{"compound": "WTaS4", "space_group": "Pmma, #51", "system": "isolated sheet, 1 layer thick", "method": "WC+SOC", "work function [eV]": 5.87}
{"compound": "OsSbS", "space_group": "P21/c, #14", "system": "(0 0 1) facet, 11.6 Å thick", "method": "DFT-r2SCAN", "work function [eV]": 4.67}